Q: What does PET-OMat-S (machine-learned potential) give for Pt<sub>5</sub>CoFe<sub>2</sub> (space group P4/mmm)?
A: The volume per atom is 14.3 Å³/atom.

Task: estimate the GGA-PBEsol result for AlGaSb<sub>2</sub> (space group R3m).
Answer: lowest q = 0 optical phonon frequency ν<sub>opt</sub> (minus sign if imaginary) 44.50 cm^-1

Q: What does GGA-PBE give for HgCdSeTe (space group Pmm2)?
A: The lowest q = 0 optical phonon frequency ν<sub>opt</sub> (minus sign if imaginary) is 23.32 cm^-1.

Task: estimate the GGA-PBE result for CoCu2 (space group P-3m1).
Answer: volume per atom 11.6 Å³/atom

Task: estimate the GGA-PBEsol result for Ge<sub>6</sub>TeSe<sub>5</sub> (space group Cm) (+1.2% [001] uniaxial strain).
Answer: volume per atom 22.6 Å³/atom

Q: What does r²SCAN give for a freestanding sheet of Bi<sub>2</sub>ZrHfBr<sub>2</sub> (strained +1.5% along both in-plane axes)?
A: The work function is 4.38 eV.

Q: What does PET-OMAD-S (machine-learned potential) give for In<sub>2</sub>SbBi (space group R3m) (biaxially strained by +0.8% in the (0001) plane)?
A: The energy relative to the unstrained structure is 1.107 meV/atom and the direction-averaged in-plane stress σ<sub>ip</sub> (positive for tension) is 0.604 GPa.

Task: estimate the r²SCAN result for w-aluminium nitride.
Answer: hole effective mass (harmonic mean over directions) 0.705 m_e